Relaxed structures from a DFT study of the reaction Si3H8* → SiH3SiHSiH3* + H* on Si-terminated CoSi2(111) precovered with 2.7 Me-amd per nm²

They can include metastable forms and reference structures, such as a clean host or a free molecule. Learned potentials proposed many of the starting structures, and made any amorphous part.

A slab (C16Co48H36N8Si96), relaxed in rev-vdW-DF2 with the first 72 atoms held:
204
Lattice="13.1029 0 0 -6.5515 11.3475 0 0 0 32.5" pbc="T T F"
Si 4.368 0 6
Si 10.919 0 6
Si 1.092 1.891 6
Si 7.643 1.891 6
Si -2.184 3.783 6
Si 4.368 3.783 6
Si 1.092 5.674 6
Si 7.643 5.674 6
Si -2.184 7.565 6
Si 4.368 7.565 6
Si -5.46 9.456 6
Si 1.092 9.456 6
Co 2.184 0 6.772
Co 8.735 0 6.772
Co -1.092 1.891 6.772
Co 5.46 1.891 6.772
Co 2.184 3.783 6.772
Co 8.735 3.783 6.772
Co -1.092 5.674 6.772
Co 5.459 5.674 6.772
Co -4.368 7.565 6.772
Co 2.184 7.565 6.772
Co -1.092 9.456 6.772
Co 5.459 9.456 6.772
Si 0 0 7.544
Si 6.551 0 7.544
Si 3.276 1.891 7.544
Si 9.827 1.891 7.544
Si 0 3.783 7.544
Si 6.551 3.783 7.544
Si -3.276 5.674 7.544
Si 3.276 5.674 7.544
Si 0 7.565 7.544
Si 6.551 7.565 7.544
Si -3.276 9.456 7.544
Si 3.276 9.456 7.544
Si 2.184 0 9.088
Si 8.735 0 9.088
Si -1.092 1.891 9.088
Si 5.46 1.891 9.088
Si 2.184 3.783 9.088
Si 8.735 3.783 9.088
Si -1.092 5.674 9.088
Si 5.459 5.674 9.088
Si -4.368 7.565 9.088
Si 2.184 7.565 9.088
Si -1.092 9.456 9.088
Si 5.459 9.456 9.088
Co 0 0 9.861
Co 6.551 0 9.861
Co 3.276 1.891 9.861
Co 9.827 1.891 9.861
Co 0 3.783 9.861
Co 6.551 3.783 9.861
Co -3.276 5.674 9.861
Co 3.276 5.674 9.861
Co 0 7.565 9.861
Co 6.551 7.565 9.861
Co -3.276 9.456 9.861
Co 3.276 9.456 9.861
Si 4.368 0 10.633
Si 10.919 0 10.633
Si 1.092 1.891 10.633
Si 7.643 1.891 10.633
Si -2.184 3.783 10.633
Si 4.368 3.783 10.633
Si 1.092 5.674 10.633
Si 7.643 5.674 10.633
Si -2.184 7.565 10.633
Si 4.368 7.565 10.633
Si -5.46 9.456 10.633
Si 1.092 9.456 10.633
Si 6.569 7.528 12.147
Si -0.023 0.044 12.173
Si 9.863 1.821 12.193
Si 3.255 1.931 12.181
Si 0.021 3.681 12.183
Si 6.533 3.814 12.19
Si 3.311 5.587 12.175
Si 9.8 5.693 12.179
Si -0.005 7.588 12.162
Si -3.225 9.393 12.168
Si 3.26 9.496 12.168
Si 0.065 11.292 12.184
Co 7.673 1.885 12.902
Co 10.901 3.738 12.893
Co 1.108 5.61 12.86
Co 4.38 7.525 12.852
Co -5.434 9.43 12.856
Co -2.145 11.328 12.872
Co 7.629 5.691 13.011
Co -2.155 7.541 13.113
Co 1.092 1.873 13.188
Co 4.365 3.764 13.156
Co 1.118 9.432 13.152
Co 4.381 11.338 13.181
Si -1.053 5.593 13.441
Si 2.217 7.485 13.446
Si 5.502 1.848 13.524
Si 5.493 9.398 13.453
Si -4.32 11.296 13.456
Si 8.736 3.785 13.629
Si 8.705 7.613 13.72
Si -1.12 9.511 13.74
Si 8.701 0.069 13.799
Si -1.129 1.977 13.844
Si 2.151 3.849 13.842
Si 5.432 5.738 13.768
Si 4.2 0.292 15.17
Si 7.508 2.16 15.221
Si 10.781 4.018 15.222
Si 0.951 5.895 15.174
Si 4.196 7.822 15.151
Si 7.445 9.739 15.151
Si 7.454 6.025 15.327
Si -2.429 7.978 15.402
Si 0.855 9.844 15.436
Si 10.707 0.422 15.479
Si 0.881 2.332 15.504
Si 4.147 4.207 15.469
Co 1.918 0.378 15.599
Co -1.337 6.038 15.567
Co 1.931 7.911 15.587
Co 5.191 9.824 15.599
Co 5.26 2.269 15.712
Co 8.57 4.091 15.906
Co -4.587 7.945 16.018
Co -1.316 9.814 16.04
Co 8.543 0.329 16.131
Co 5.297 6.083 16.086
Co -1.242 2.275 16.21
Co 2.017 4.171 16.201
Si -0.184 7.752 16.521
Si 12.936 0.152 16.639
Si 6.404 4.096 16.608
Si -3.448 5.99 16.55
Si 3.105 9.611 16.59
Si -3.576 10.005 16.636
Si 6.31 0.42 16.655
Si 3.124 2.026 16.669
Si 6.285 8.154 16.707
Si 9.622 2.27 16.767
Si -0.256 4.413 16.807
Si 3.034 6.295 16.773
N 3.521 1.402 18.438
N -0.196 7.434 18.364
N 3.219 9.25 18.439
H 4.327 3.329 18.538
N 6.402 8.623 18.531
H 0.748 9.293 18.46
N -3.418 10.385 18.462
N 6.55 11.009 18.469
H 3.699 11.289 18.519
H 0.505 1.683 18.629
N -0.66 5.104 18.563
N 2.995 6.878 18.59
H -3.531 8.303 18.586
H 6.663 6.558 18.695
H -1.272 3.136 18.828
H 2.775 4.835 18.844
C 3.403 0.214 19.065
C -0.617 6.355 19.056
C 3.057 8.107 19.136
C 0.063 8.696 19.074
C 6.442 9.832 19.123
C 4.081 2.509 19.228
H -0.844 9.305 19.194
C 3.295 10.515 19.186
C 0.191 0.863 19.291
C -3.453 9.162 19.274
C -1.251 4.066 19.413
C 6.507 7.417 19.366
C 2.838 5.728 19.483
H 2.294 10.864 19.5
H 5.017 2.218 19.73
H -2.298 4.293 19.678
H 12.358 1.177 19.786
H 5.584 7.216 19.934
H -2.551 9.04 19.889
H -4.326 9.129 19.938
H 3.363 2.891 19.975
H 0.969 0.719 20.057
H 1.898 5.769 20.06
H 7.357 7.47 20.065
H 0.527 8.529 20.054
H 3.945 10.438 20.066
H 3.688 5.618 20.179
H -0.668 3.902 20.337
H -2.149 6.196 20.548
C -1.106 6.541 20.476
C 3.678 0.184 20.554
C 2.952 8.201 20.647
C 6.391 9.887 20.639
H 4.76 0.056 20.735
H -1.077 7.583 20.8
H 3.373 1.117 21.04
H 2.29 7.426 21.049
H 2.572 9.172 20.974
H -3.39 10.705 21.049
H 5.795 10.741 20.981
H 3.937 8.05 21.12
H 5.962 8.975 21.062
H -5.709 10.012 21.08
H -0.522 5.938 21.19
